First-principles data

We ran r2SCAN+rVV10 on a free-standing (110) film of 4 cation layers cut from rutile (P42/mnm) SnO2 (2×1 cell, with 1 × (O replaced by 2 Cl) on each face per 43 Å² cell) (remark: not checked against measurements) and found that its out-of-plane distance between metal-ion layers 1 and 2, numbered from each free surface and averaged over the two is 3.373 Å and its out-of-plane distance between metal-ion layers 2 and 3, numbered from each free surface and averaged over the two is 3.362 Å.

We ran rev-vdW-DF2 on Al(CH3CH(CH2)CH3)3 adsorbed on Al-terminated RuAl(100) precovered with 1.9 tmm per nm² (1.61 nm² cell, tmm: trimethylenemethane) (remark: this method missed its lab check on clean surfaces; it binds differently on the clean surface) and found that its ΔE<sub>ads</sub> relative to the clean surface (positive = weaker adsorption) is 0.76 eV.